[r2SCAN+rVV10] YScAl (Cmcm, #63): bulk modulus B0 = 64 GPa